Simulation summary

We ran LAK with a full core hole on r2SCAN geometries on an O atom (neighbours Zn at 1.98 Å (which has 4 O), In at 2.16 Å (5 O), In at 2.17 Å (6 O), In at 2.59 Å (5 O)) in amorphous In-Ga-Zn-O (In:Ga:Zn = 3:1:2) (quenched sample no. 2, free of defects, convolved with a 1 eV broadening function, energies calibrated on the observed peak of ZnO) (remark: not checked against measurements; a learned potential made the glass) and found that its O K-edge XAS peak cross-section (1st of 2 peaks) is 0.88 Mb and its X-ray absorption cross-section σ at the 2nd of 2 O K-edge peaks is 0.42 Mb.
We ran ωB97M-V//ωB97X-D3(BJ) on the dissociative attachment process e + MoHF₂ → H + MoF₂⁻ in the gas phase (remark: not checked against measurements; a ground state's spin is unsure) and found that its thermodynamic threshold (T = 0 K) is 1.42 eV.
We ran r2SCAN+rVV10 on the reaction Al(NH3)2* + 3 F* → Al vacancy + AlF3(NH3)2(g) at a top Al atom (originally bonded to 3 O and 3 F) on fluorinated α-Al2O3(0001), with 15.3 F per nm² (1.37 nm² cell) (remark: not checked against measurements) and found that its E_des of the etch product is 2.50 eV.
When the reaction Ru(tmm)(CO)3 → C7H5O3Ru* + H* (by C-H scission; Ru(tmm)(CO)3 = tricarbonyl(trimethylenemethane)ruthenium) at a full inhibitor layer of trimethoxy(propyl)silane (bound by Si(nPr)(OMe)3 → SiC6H15O3* + ½ H2; 1.8 per nm²) on clean platinum (111) surface (A = 1.67 nm², P = 10 Pa) is calculated with transition-state theory on rev-vdW-DF2//r2SCAN+rVV10 (remark: not checked against measurements; an unconfirmed saddle; with estimated vibrations), the log10 of the rate constant from the adsorbed state in s⁻¹ at 250 °C is -3.2.
We ran TASK on r2SCAN geometries on In₂O₃:W (Ia-3, 6.25% of In sites, [W] = 1.9×10²¹ cm⁻³) (periodic supercell, dopant charge state q = 0, site next to 6 O, undoped r2SCAN cell parameters, site point group 2, SOC not included) (remark: not checked against measurements; another form is close in energy, and other methods may prefer it) and found that its ΔE_V on doping (host-core aligned) is -0.128 eV, its Bloch spectral weight of the VB edge is 88 %, its W contribution to the valence band maximum is 0.2 %, its VBM exchange splitting ΔE_ex (minority − majority) is 0.012 eV, its energy shift of the bottom of the conduction band on doping, with the cores of the host atoms lined up is -0.030 eV and its band-unfolding weight of the CBM state is 94 %.
When the band of the Si-N stretch of NH bonded to Hf and Si (mixed with the motion of the slab's own bonds; one mode per cell) at the reacting site after the step N-H* + HfCl4 → N-HfCl3* + HCl on α-cristobalite SiO2(101) with 4.9 NH2 per nm² (1.6 nm² cell) is calculated with r2SCAN+rVV10 (remark: not checked against measurements; one of several forms of this termination; the product may have lower forms), the infrared band strength per cell for out-of-plane polarisation is 120 km/mol.
We ran r2SCAN+rVV10 on a full inhibitor layer of imidazole (bound by imidazole → C3H3N2* + ½ H2) on clean molybdenum (110) surface (1.54 nm² slab cell, inhibitor loading 5.9 molecules/nm²) and found that its maximum pinhole diameter after loss of the most weakly bound molecule is 2.3 Å, its A_vdW/A_surface, with A_vdW the area covered by the molecules' van der Waals spheres is 0.97, its maximum gap diameter, d_max is 0.9 Å and its mean vertical distance from the surface to the molecules' topmost atoms is 4.9 Å.
When [Fe(C₂H₇NO)(H₂O)₅]³⁺ dissolved in water (octahedral, sextet, ligand bound by 1 alcohol O, protonated at amine N; ligand, in any protonation state: ethanolamine) is calculated with ωB97M-V/SMD//B3LYP-D4 with no outer waters, the Wiberg bond order from Fe to the ligand's alcohol O is 0.80, the WBI_min(Fe–OH2) is 0.18 and the largest Fe–water Wiberg bond order is 0.22.
When the transition state of the gas-phase reaction Al(CH3CH(CH3)O)(CH3)2 + Si(NH2)4 → Al(CH3CH(CH3)O)(CH3)(NH2) + Si(CH3)(NH2)3 (singlet path; second reactant: a molecular model of an amino group; surface modeled: silicon nitride) is calculated with ωB97X-D3(BJ) (remark: another of the model's groups binds in the highest saddle, which may lie too low), the d(Al–C) of the breaking bond is 2.25 Å, the Al-C Mayer bond order (breaking bond) is 0.61, the d(Si–N) of the breaking bond is 1.80 Å, the Si-N Mayer bond order (breaking bond) is 0.93, the incipient Al–N bond distance is 2.01 Å and the MBO(Al···N) for the bond being formed is 0.56.
We ran harmonic transition-state theory on RPBE//rev-vdW-DF2 on CH₂CHCH(ads) → C₂H₂(ads) + CH₂(ads) on IrSi(011) with Si termination, axes b < a < c and found that its log10 of the forward rate constant in s⁻¹ at 200 °C is -3.2, its log10 of the forward rate constant in s⁻¹ at 300 °C is -0.4, its log10 of the forward rate constant in s⁻¹ at 400 °C is 1.6 and its 300 °C reverse rate constant per site at unit coverages, log10(k/s⁻¹) is 5.5.
We ran DFT (r2SCAN) on interstitial N in α-GaN (charge +2, C1 but nearly Cs symmetry, atom: the defect's N, with 1 N and 2 Ga as neighbours) and found that its highest single-atom vibrational wavenumber with all other atoms frozen is 1284 cm^-1, its second-highest vibrational wavenumber from the single-atom partial Hessian (all other atoms frozen) is 385 cm^-1 and its single-atom vibrational frequency in the softest direction with all other atoms frozen is 198 cm^-1.
When the gas-phase abstraction TiCpCl3 + H → TiCpCl2 + HCl is calculated with PBE0-D3(BJ)//ωB97X-D3(BJ) (remark: the same calculation in ωB97M-V missed its lab check on transition metals' reaction enthalpies), the H(products) − H(reactants) at 298 K is -81.0 kJ/mol.
When interstitially incorporated Al in amorphous InGaZnO₄ (charge state q = +3, electron chemical potential at midgap, average over the cells' most stable sites) is calculated with r2SCAN+rVV10 on r2SCAN geometries (remark: not checked against measurements; a learned potential made the glass), the solution energy relative to bulk Al is -6.83 eV and the E_sol vs. isolated Al atom is -10.56 eV.
When a surface O atom (bonded to 3 Hf, and to Mo of the adsorbate; 1.2 Å below the adsorbate-free surface's top heavy atom) beside the adsorbed product of the step O-MoF5* + H2O → O-MoF4(OH)* + HF (earlier: MoF6 binds at O-H and loses F as HF) on hydroxylated (-111) face of monoclinic-phase HfO₂ bearing 2.3 terminal and 2.3 bridging OH groups per square nanometer (at a coverage of 0.76/nm²) is calculated with PBEsol ΔSCF on r2SCAN+rVV10 geometries (remark: its lab check passed, but had no case like this; the product may have lower forms), the O 1s core-electron binding energy (CEBE) from the adsorbate-free substrate's vacuum level on a scale anchored to one measured line is 536.10 eV and the O 1s binding energy shift relative to the substrate peak is 0.75 eV.
When a threefold-coordinated C atom on a top-layer Si site (three C neighbors, one dangling bond) near the polar 4H-SiC/SiO₂ interface in model 4 (0.9 Å into the 4H-SiC from interface 1, the Si face, (0001), of 4H-SiC against SiO2, total charge 0, reaction: C• + H2O → C-OH + H) is calculated with RPBE (remark: one path at one site in one model; not checked against measurements), the activation barrier in the forward direction is 2.25 eV, the activation energy for the reverse reaction, E_a,r is 0.61 eV and the energy change of the reaction (products minus reactants) is 1.64 eV.
When a 2H-filled V_O in a-InGaZnO₄ (cooled at 270 K/ps) (site average) is calculated with HSE06 (relaxed in HSE06) + transition-state theory with r2SCAN prefactors (remark: a learned potential made the glass; not checked against measurements), the lg of the lowest-barrier 2 metal–H → metal–H + hydroxyl rate in s⁻¹, 0 charge state, 100 °C is -3.2, the lg of the lowest-barrier 2 metal–H → metal–H + hydroxyl rate in s⁻¹, 0 charge state, 250 °C is 1.5 and the lg of the lowest-barrier 2 metal–H → metal–H + hydroxyl rate in s⁻¹, 0 charge state, 400 °C is 4.2.
When the aqueous cleavage of the Si-O bond of Si(CH=CH2)(OH)2-OSiH3 (a cluster model of a low-k film or a silane's monolayer) by water (helped by H3PO4) (3 additional explicit H₂O, etchant at 1 mol L⁻¹, associative reaction path) is calculated with LC-ωPBE-D3(BJ)/SMD//B3LYP-D4 (remark: this method missed its lab check; the change with temperature is unreliable), the lg(k/s⁻¹) per bond from Eyring theory at 80 °C and c(etchant) = 1 mol/L is -1.6 and the lg(k/s⁻¹) per bond from Eyring theory at 160 °C and c(etchant) = 1 mol/L is -1.2.
We ran DFT-PBEsol on the band of the antisymmetric P-H stretch of PH2 bonded to Ge (one mode per cell) at the reacting site after the step PH3(g) → PH2* + H* (at the two atoms of one dimer (bare Ge and bare Ge)) on clean (2 × 1) Si(001) surface (computational cell 2.4 nm² in area) (remark: not checked against measurements; the product may have lower forms; rough, from few k-points) and found that its I_IR per cell (in-plane, x + y) is 13 km/mol.
We ran ωB97M(2)//PBE0-D3(BJ) on the gas-phase reaction BCl2(OtBu) → BCl(OtBu) + Cl (remark: not checked against measurements) and found that its DH_298 (bond dissociation enthalpy) is 495.1 kJ/mol.
When substitutional Al on the W site in amorphous W₆₄B₂₀N₁₆ (site average) is calculated with RPBE on r2SCAN geometries (remark: not checked against measurements; a learned potential made the glass), the energy of substitution with Al and W chemical potentials taken from the bulk elements is 0.14 eV.
When the gas-phase reaction Mo(NMe2)4 + H2O → Mo(NMe2)3(OH) + HNMe2 is calculated with ωB97M(2)//PBE0-D3(BJ) (remark: not checked against measurements; the barrier from the reactants' complex may be much higher), the single-step enthalpy of the transition state relative to separated reactants at 298 K is 4.6 kJ/mol.
We ran HSE06 + Boltzmann transport with a constant mean free path on Zr5Sb3P [P63/mcm] (r2SCAN structure) (remark: not checked against measurements) and found that its [ρ(B) − ρ(0)]/ρ(0) (orbital, B ⊥ J, mean of three axes, Bλ = 100 T nm) is 3.3 %, its [ρ(B) − ρ(0)]/ρ(0) (orbital, B ⊥ J, mean of three axes, Bλ = 1000 T nm) is 83 %, its longitudinal orbital MR (three-axis average, field × mean free path = 100 T nm) is 2.0 % and its longitudinal orbital MR (three-axis average, field × mean free path = 1000 T nm) is 32 %.
We ran TASK on oxygen vacancy near the Al₂O₃/Al₀.₂₅Ga₀.₇₅N(0001) interface (interface 1: amorphous Al₂O₃ on the (0001) Ga-terminated face of Al₀.₂₅Ga₀.₇₅N, site 0.8 Å into the Al₂O₃, bonded to 2 Al + 1 Ga) (remark: one site in one model; a metastable level in HSE06; the same calculation in HSE06 missed its lab check) and found that its ε(+1/0) − E_VBM, Al₀.₂₅Ga₀.₇₅N is 1.80 eV.
When the gas-phase reaction Hf(CH3)2Cp2 + Si(OH)(OSiH3)3 → Hf(OSi(OSiH3)3)(CH3)Cp2 + CH4 (second reactant: a molecular model of a lone silanol; surface modeled: silica) is calculated with ωB97X-D3(BJ), the change in entropy from reactants to products at 298 K and 1 bar is -84.1 J/(mol K) and the ΣZPE(products) − ΣZPE(reactants) is 3.7 kJ/mol.
When gaseous GeCl3I (name: trichloroiodogermane) is calculated with CCSD(T)//ωB97X-D3(BJ) (remark: not checked against measurements), the adiabatic ionisation energy is 9.90 eV and the AEA is 2.13 eV.
When the splitting of the germanium–hydrogen bond of Ge(GeH₃)₂(SiH₃)–H (a cluster mimicking SiGe) by the OH⁻ anion in water (microsolvated by 3 additional H2O, c(etchant) = 1 mol/L, direct path without an adduct) is calculated with r2SCAN-D4/SMD//B3LYP-D4 (remark: this method missed its lab check; the change with temperature is unreliable; ωB97M-V's barriers for Ge and SiGe are far above those from measured etch rates), the lg(k/s⁻¹) per bond from Eyring theory at 80 °C and c(etchant) = 1 mol/L is -6.7.
We ran PBE0-D3(BJ)//ωB97X-D3(BJ) on dissociative electron ionisation of an isolated AsOBr₃ molecule giving neutral AsOBr₂, Br⁺ and 2 outgoing electrons (remark: not checked against measurements) and found that its thermodynamic threshold (T = 0 K) is 13.94 eV.
When a free-standing (-111) film of 2 cation layers cut from monoclinic (P21/c) ZrO2 (bare) is calculated with HSE06 on r2SCAN+rVV10 geometries (remark: not checked against measurements; the k-mesh can miss a band edge), the E_vac − E_VBM averaged over both surfaces is 7.47 eV, the electron affinity χ (two-surface average) is 2.21 eV and the computed energy band gap (counting any surface states) is 5.26 eV.
We ran DFT-PBEsol on In at the Cu(111)/TaN(0001) coincidence interface with N-terminated WC-type TaN (one solute atom per 0.66 nm², with TaN strained -0.6% and -0.6% to fit a 4:3 surface-cell match at 30° rotation) (remark: the same calculation in r2SCAN missed its lab check; an idealized interface, with no sites tried inside the TaN; the fracture surfaces are metastable) and found that its change in Griffith work of interfacial separation per solute atom (Rice-Wang, negative if embrittling), solute on the copper fracture surface is -1.19 eV.
When CH₃N(CH₃)CH₂C(CH₃)(O)O adsorbed on the Cu (111) facet is calculated with rev-vdW-DF2 (remark: this method missed its lab check), the ΔE_f [CH₄(g)/NH₃(g)/H₂O(g)/H₂(g) reference] is 4.79 eV.
When H2O adsorbed on zinc-blende ZnS(110), with one H2S for each top Zn, a third of them split into SH and H (0.82 intact molecules per nm²) is calculated with ωB97M-V//r2SCAN+rVV10 (remark: not checked against measurements; the surface is metastable, as it has a lower form), the adsorption energy, negative when adsorption is favourable is -0.51 eV.
When Cl-adsorbed RuAl(110) (θ = 4.0 Cl/nm², initially adsorbate-free surface) (periodic surface cell, 1.00 nm² in area) is calculated with r2SCAN+rVV10 (remark: from a provisional projection; r2SCAN+rVV10's magnetism here may be an artefact), the pre-modification mean ICOHP of the back bonds to Ru that survive, at surface Al that becomes bonded to 1 added Cl is -1.89 eV and the final-state average ICOHP of the unbroken back bonds to Ru of surface Al atoms having 1 added Cl neighbours is -1.72 eV.